DFT results

trigonal Bi2Cl9Cs3 (10-11) [P321, No. 150], 10.8 Å film by LDA => EA 3.59 eV
trigonal AlGaSSe [P3m1, No. 156], freestanding sheet, 2 layers by rVV10 (remark: doubtful) => ionization energy 5.17 eV
orthorhombic LaPdSiZn2 [Imm2, No. 44] by rev-vdW-DF2 (remark: doubtful: it includes the strain energy of another functional's geometry) => heat of formation -0.62 eV atom⁻¹
MgCuAgTiS4 [I-4] by PET-OMat-S+D3(BJ) (machine-learned potential) => V/N 20.5 Å³/atom
SrCa2Te3 [P-3m1] by HSE06 => theoretical smallest valence-to-conduction band gap at the same k-point 3.366 eV
hexagonal Al3PdZr2 [P63/mmc, No. 194] by PBEsol => stiffness matrix element C33 226.3 GPa, stiffness matrix element C44 81.12 GPa, ν (Hill average) 0.248, longitudinal sound speed in the polycrystalline material 6.308 km s⁻¹, S-wave velocity of the polycrystalline material 3.649 km s⁻¹, Debye temperature (elastic) 469.4 K
CrFe5Ni6 [C2/m], neutral Cr-on-Fe antisite (next to 1 Cr, 3 Fe and 8 Ni), 24-atom cell, from the pure elements by SevenNet-0 (machine-learned potential) => formation energy -0.02 eV
tetragonal Cu2Se4SnZn [I-42m, No. 121] by PBE0 (remark: doubtful) => theoretical widest gap in the density of states around E_F 1.222 eV [expt.: Cu2Se4SnZn (kesterite, I-4): band gap 1.05 eV (300 K, direct)]
tetragonal ordered Mg3In0.5Al0.5 [P4/mmm, No. 123], Ag(Mg) defect (next to 2 Al, 2 In and 8 Mg), 4.17% Ag by HSE06 => electronic density of states near the Fermi level (within about 0.4 eV) 0.353 states/eV per atom
Rh3Cu3Ag [Cmcm] by MACE-MPA-0 (machine-learned potential) => bulk modulus 148 GPa
monoclinic CdHgMg4S4Se2 [Pm, No. 6] by r2SCAN => effective mass of electrons 0.19 m₀
Y5Ge2O12 [C2/m], Zr substituting for Y (site 2 of 3), 1 in 10 by r2SCAN => lattice parameter a 12.18 Å, unit cell dimension b 5.720 Å, c-axis lattice parameter 7.146 Å, mean distance between the dopant and its 7 nearest neighbours 2.191 Å, relative change in volume per atom -1.451 %
hexagonal MgPbSSe (11-20) [P-6m2, No. 187], 7.9 Å film by r2SCAN => E_surf 0.25 J m-2
triclinic ordered SnS0.5Se1.5 [P-1, No. 2] by r²SCAN+D3(BJ) => heat of formation -0.47 eV atom⁻¹
monoclinic Ag4Al3GaS8 [C2, No. 5] by PBEsol (remark: doubtful: it relaxed to a cell whose proportions differ from the given one's by over 8%) => heat of formation -0.70 eV atom⁻¹
cubic CrF6Na (001) [Fm-3m, No. 225], 8.1 Å film by HSE06 => net magnetization 0.12 Bohr magnetons per atom